Computed values

According to r²SCAN, a V_Ir^{0} center in intermetallic Mg3IrCu2 in P-3m1, #164 (vs. pure elements, 48 atoms/cell) has a ΔEf of 0.96 eV.

At the HSE06 level, the (11-20) surface of hafnium zinc carbide Hf2ZnC in R-3m, #166 (4.9 Å slab) shows a DOS near EF (about ±0.2 eV) of 0.780 states/eV per atom.

At the PBEsol level, a Te_Cd center in cadmium oxide CdO in Fm-3m, #225 (with 12.5% tellurium) shows a DOS near EF (about ±0.4 eV) of 0.120 states/eV per atom.

At the HSE06 level, Sc4Rh8TlInAl2 in I4/mmm shows a DOS near EF (about ±0.4 eV) of 0.175 states/eV per atom and a mixing energy relative to Sc2Rh4InAl and Sc2Rh4TlAl in the P4/mmm structure of 0.119 meV/atom.

At the BEEF-vdW level, a Bi_Sn center in Mg1 O8 P2 Sn1 in C2/m, #12 (site fraction 1/4) shows a total magnetic moment per cell of 1 μB and a highest spin magnetic moment among all atomic sites of 0.168 μB.

At the r2SCAN+rVV10 level, the (100) surface of intermetallic SrZn2Sn2 in P21/m, #11 (18.7 Å slab) shows a DOS near EF (about ±0.2 eV) of 0.255 states/eV per atom.

At the SCAN level, the (110) surface of ytterbium boride YbB6 in Pm-3m, #221 (14.5 Å slab) (remark: doubtful: it includes the strain energy of another functional's geometry) shows a surface energy σ of 3.37 J m⁻².

According to r2SCAN+D3(BJ)+SOC, intermetallic Mg3Y3Au2Cu in P31m, #157 has a DOS near EF (about ±0.4 eV) of 0.707 states/eV per atom.

At the r²SCAN level, the (10-10) surface of intermetallic Li4BaBi2 in R-3m, #166 (4.2 Å slab) (remark: doubtful: the cells may differ in a second way, such as a distortion that only some of them made, so their differences needn't come from the stated change) shows a surface energy σ of 0.62 J m⁻².

According to HSE06, a Ni_i^{0} center in intermetallic La2Ni3Zn5 in P-4m2, #115 (vs. pure elements, 30 atoms/cell) (remark: doubtful: it includes the strain energy of another functional's geometry) has a ΔEf of 0.17 eV.

At the EAM (force field) level, intermetallic Fe4CoNi15 in P4/mmm, #123 shows a stiffness matrix element C44 of 117.7 GPa and a VRH Poisson's ratio of 0.308.

At the rev-vdW-DF2 level, Y substituting for Ta in TaSi2 in P3212 (1 in 9) shows a DOS near EF (about ±0.4 eV) of 0.269 states/eV per atom.